## rocksalt InN, neutral C interstitial defect (C(i)), In-rich environment, 32 atoms per supercell
PBEsol results
formation enthalpy: 3.98 eV

## Ca3LaSi8 (P-4m2), neutral O interstitial, 24-atom cell, from the pure elements
MACE-MPA-0 (machine-learned potential) results
formation enthalpy: -3.69 eV

## ordered Hf0.5Ti0.5SiO4 (I-4m2), neutral Ti antisite on the Si site (Ti(Si)) (site 2 of 2), 36-atom cell, chemical potentials of the pure elements
SevenNet-0 (machine-learned potential) results
formation enthalpy: 0.50 eV

## rutile HfO2, neutral H interstitial defect (H(i)), O-rich environment, 24 atoms per supercell
MACE-MPA-0 (machine-learned potential) results
formation enthalpy: 0.15 eV